DFT results

HSE06 hybrid DFT run on PtZnAg2 (space group P-6m2) (remark: doubtful: it includes the strain energy of another functional's geometry) finished: formation energy = -0.1 eV/atom
MACE-MPA-0 (machine-learned potential) run on LaHf2Cu3In6 (space group C2/m) finished: formation energy = -0.1 eV/atom
r2SCAN meta-GGA run on Sr2Ge (space group Fm-3m) finished: formation energy = -0.6 eV/atom
HSE06 hybrid DFT run on Pt2PdAl (space group Fmmm) finished: formation energy = -0.8 eV/atom
HSE06 hybrid DFT run on CrMo2Ir6Zn3 (space group Cmmm) finished: formation energy = -0.2 eV/atom
MACE-MPA-0 (machine-learned potential) run on TiW3CN3 (space group Amm2) finished: formation energy = -0.5 eV/atom
r2SCAN meta-GGA run on CsZn4P3 (space group R-3m) finished: formation energy = -0.4 eV/atom
r2SCAN meta-GGA run on Hf2PtNi (space group Amm2) finished: formation energy = -0.8 eV/atom
r2SCAN meta-GGA run on Cd5ZnS4Te2 (space group P3m1) finished: formation energy = -0.7 eV/atom
DFT (PBEsol) run on half-Heusler TiIrAs (space group F-43m) finished: formation energy = -0.8 eV/atom
HSE06 hybrid DFT run on Li3AgGe2O6 (space group P21) finished: formation energy = -1.7 eV/atom
r2SCAN+rVV10 run on Ti8Ni2AgPd (space group I4/mmm) finished: formation energy = -0.3 eV/atom
PET-OMAD-S (machine-learned potential) run on ScTiCu4GeAl (space group P4/mmm) finished: formation energy = -0.3 eV/atom
PET-OMAD-S+D3(BJ) (machine-learned potential) run on SiBiS3 (space group P-31m) finished: formation energy = -0.6 eV/atom
MACE-MPA-0 (machine-learned potential) run on NiSi2 (space group Pnnm) finished: formation energy = -0.2 eV/atom; vs lab value: NiSi2 (Fm-3m): formation enthalpy -87 kJ/mol
r2SCAN meta-GGA run on In3GaTeSe3 (space group Pm) finished: formation energy = -0.5 eV/atom
DFT (PBEsol) run on CsRbCa2As2 (space group P4mm) finished: formation energy = -0.9 eV/atom
DFT (PBEsol) run on InGaPBi (space group P3m1) finished: formation energy = -0.1 eV/atom
r2SCAN meta-GGA run on Ca2MoInN (space group P4/mmm) finished: formation energy = -0.5 eV/atom
DFT-LDA run on CdHg3TeSe3 (space group Cm) finished: formation energy = -0.3 eV/atom
DFT (PBEsol) run on Mg3CdHgSeTe4 (space group Cm) finished: formation energy = -0.6 eV/atom
HSE06 hybrid DFT run on Mg2Zn5S5Te2 (space group R3m) finished: formation energy = -1.0 eV/atom
PET-MAD-S 1.6 (machine-learned potential) run on Pt3Cu (space group P63/mmc) finished: formation energy = -0.1 eV/atom
r2SCAN meta-GGA run on Y2O2S (space group P63/mmc) finished: formation energy = -3.6 eV/atom